First-principles data

alpha-PbO (space group P4/nmm) was studied in r2SCAN with spin–orbit coupling, where its valence-band spin-splitting energy equals 0.00 meV, its coefficient α of the SOC-induced valence-band spin splitting equals 0.00 eV Å, its spin splitting ΔCB equals 0.00 meV and its k-linear conduction-band spin-splitting coefficient equals 0.00 eV Å. K2Mg2Se2S (space group C2/m) was studied in r2SCAN with spin–orbit coupling, where its valence-band spin-splitting energy equals 0.00 meV, its coefficient α of the SOC-induced valence-band spin splitting equals 0.00 eV Å, its spin splitting ΔCB equals 0.00 meV and its k-linear conduction-band spin-splitting coefficient equals 0.00 eV Å. Within r2SCAN with spin–orbit coupling, Ca2HfSnO6 (calcium hafnium tin oxide) (space group P21/c) is found to have a valence-band spin-splitting energy of 0.00 meV, a coefficient α of the SOC-induced valence-band spin splitting of 0.00 eV Å, a spin splitting ΔCB of 0.00 meV and a k-linear conduction-band spin-splitting coefficient of 0.00 eV Å. La2InGaSe5 (space group Cmc21) was studied in r2SCAN with spin–orbit coupling, where its valence-band spin-splitting energy equals 0.00 meV, its spin splitting ΔCB equals 0.00 meV and its k-linear conduction-band spin-splitting coefficient equals 0.26 eV Å. Within r2SCAN with spin–orbit coupling, SrY2Te4 (strontium yttrium telluride) (space group Cmcm) is found to have a valence-band spin-splitting energy of 0.00 meV, a coefficient α of the SOC-induced valence-band spin splitting of 0.00 eV Å, a spin splitting ΔCB of 0.00 meV and a k-linear conduction-band spin-splitting coefficient of 0.00 eV Å. MgHgBr2 (magnesium mercury bromide) (space group R-3m) was studied in r2SCAN with spin–orbit coupling, where its valence-band spin-splitting energy equals 0.00 meV, its coefficient α of the SOC-induced valence-band spin splitting equals 0.00 eV Å, its spin splitting ΔCB equals 0.00 meV and its k-linear conduction-band spin-splitting coefficient equals 0.00 eV Å. Within r2SCAN with spin–orbit coupling, RbKCu2F8 (rubidium potassium copper fluoride) (space group I-4) is found to have a valence-band spin-splitting energy of 40 meV and a spin splitting ΔCB of 0.00 meV. RbAuO (rubidium gold oxide) (space group I4/mmm) was studied in r2SCAN with spin–orbit coupling, where its valence-band spin-splitting energy equals 0.00 meV, its coefficient α of the SOC-induced valence-band spin splitting equals 0.00 eV Å, its spin splitting ΔCB equals 0.00 meV and its k-linear conduction-band spin-splitting coefficient equals 0.00 eV Å. Rb2CeY2S6 (rubidium cerium yttrium sulfide) (space group C2/m) was studied in r2SCAN with spin–orbit coupling, where its valence-band spin-splitting energy equals 0.00 meV, its coefficient α of the SOC-induced valence-band spin splitting equals 0.00 eV Å, its spin splitting ΔCB equals 0.00 meV and its k-linear conduction-band spin-splitting coefficient equals 0.00 eV Å. YSbS3 (space group P21/m) was studied in r2SCAN with spin–orbit coupling, where its valence-band spin-splitting energy equals 0.00 meV, its coefficient α of the SOC-induced valence-band spin splitting equals 0.00 eV Å, its spin splitting ΔCB equals 0.00 meV and its k-linear conduction-band spin-splitting coefficient equals 0.00 eV Å. Within r2SCAN with spin–orbit coupling, TlAlMo2O8 (thallium aluminum molybdenum oxide) (space group P-3m1) is found to have a valence-band spin-splitting energy of 0.00 meV, a coefficient α of the SOC-induced valence-band spin splitting of 0.00 eV Å, a spin splitting ΔCB of 0.00 meV and a k-linear conduction-band spin-splitting coefficient of 0.00 eV Å. YAg2ScSe4 (space group P2/m) was studied in r2SCAN with spin–orbit coupling, where its valence-band spin-splitting energy equals 0.00 meV, its coefficient α of the SOC-induced valence-band spin splitting equals 0.00 eV Å, its spin splitting ΔCB equals 0.00 meV and its k-linear conduction-band spin-splitting coefficient equals 0.00 eV Å. Within r2SCAN with spin–orbit coupling, K2LiAsO4 (space group C2/m) is found to have a valence-band spin-splitting energy of 0.00 meV, a coefficient α of the SOC-induced valence-band spin splitting of 0.00 eV Å, a spin splitting ΔCB of 0.00 meV and a k-linear conduction-band spin-splitting coefficient of 0.00 eV Å. Within r2SCAN with spin–orbit coupling, NaAgC2N2 (space group C2/c) is found to have a valence-band spin-splitting energy of 0.00 meV, a coefficient α of the SOC-induced valence-band spin splitting of 0.00 eV Å, a spin splitting ΔCB of 0.00 meV and a k-linear conduction-band spin-splitting coefficient of 0.00 eV Å. Pd2AuF11 (palladium gold fluoride) (space group Ibam) was studied in r2SCAN with spin–orbit coupling, where its valence-band spin-splitting energy equals 0.00 meV, its coefficient α of the SOC-induced valence-band spin splitting equals 0.00 eV Å, its spin splitting ΔCB equals 0.00 meV and its k-linear conduction-band spin-splitting coefficient equals 0.00 eV Å. Li5BSe4 (space group Pmmn) was studied in r2SCAN with spin–orbit coupling, where its valence-band spin-splitting energy equals 0.00 meV, its coefficient α of the SOC-induced valence-band spin splitting equals 0.00 eV Å, its spin splitting ΔCB equals 0.00 meV and its k-linear conduction-band spin-splitting coefficient equals 0.00 eV Å. NaLiCdBr4 (sodium lithium cadmium bromide) (space group Imma) was studied in r2SCAN with spin–orbit coupling, where its valence-band spin-splitting energy equals 0.00 meV, its coefficient α of the SOC-induced valence-band spin splitting equals 0.00 eV Å, its spin splitting ΔCB equals 0.00 meV and its k-linear conduction-band spin-splitting coefficient equals 0.00 eV Å. C14H16N2O (space group P-1) was studied in r2SCAN with spin–orbit coupling, where its valence-band spin-splitting energy equals 0.00 meV, its coefficient α of the SOC-induced valence-band spin splitting equals 0.00 eV Å, its spin splitting ΔCB equals 0.00 meV and its k-linear conduction-band spin-splitting coefficient equals 0.00 eV Å. Within r2SCAN with spin–orbit coupling, RbLiBeBr4 (space group P21/m) is found to have a valence-band spin-splitting energy of 0.00 meV, a coefficient α of the SOC-induced valence-band spin splitting of 0.00 eV Å, a spin splitting ΔCB of 0.00 meV and a k-linear conduction-band spin-splitting coefficient of 0.00 eV Å. MoLaO4F (space group C2/m) was studied in r2SCAN with spin–orbit coupling, where its valence-band spin-splitting energy equals 0.00 meV, its coefficient α of the SOC-induced valence-band spin splitting equals 0.00 eV Å, its spin splitting ΔCB equals 0.00 meV and its k-linear conduction-band spin-splitting coefficient equals 0.00 eV Å. Within r2SCAN with spin–orbit coupling, Pa2TeCl8 (space group C2/m) is found to have a valence-band spin-splitting energy of 0.00 meV, a coefficient α of the SOC-induced valence-band spin splitting of 0.00 eV Å, a spin splitting ΔCB of 0.00 meV and a k-linear conduction-band spin-splitting coefficient of 0.00 eV Å. AlZnON (space group Pca21) was studied in r2SCAN with spin–orbit coupling, where its valence-band spin-splitting energy equals 28 meV and its spin splitting ΔCB equals 0.00 meV. K4PbO4 (potassium lead oxide) (space group P-1) was studied in r2SCAN with spin–orbit coupling, where its valence-band spin-splitting energy equals 0.00 meV, its coefficient α of the SOC-induced valence-band spin splitting equals 0.00 eV Å, its spin splitting ΔCB equals 0.00 meV and its k-linear conduction-band spin-splitting coefficient equals 0.00 eV Å. Within r2SCAN with spin–orbit coupling, BeLi2GeO4 (space group I-4) is found to have a valence-band spin-splitting energy of 0.00 meV and a spin splitting ΔCB of 0.00 meV.